Computed values

When a Li atom occupying a Sc lattice site (LiSc) in rocksalt ScN (1/16 substitution) is calculated with r²SCAN+D3(BJ)-ATM, the energy of substitution is 6.3 eV.
We ran PBEsol on Ce substituting for Nd in NdBi2O4I [P4/mmm] (1 in 4) and found that its energy of substitution is 0.0 eV.
When an As atom occupying a Se lattice site (AsSe) in Zn4S2SeTe [I-4] (1/5 substitution) is calculated with r²SCAN, the energy of substitution is 2.1 eV.
When a K atom occupying a Na lattice site (KNa) in Na-Li-Au compound Na2LiAu3 [P63/mmc] (1/12 substitution) is calculated with optB88-vdW (remark: doubtful: it includes the strain energy of another functional's geometry), the energy of substitution is 0.3 eV.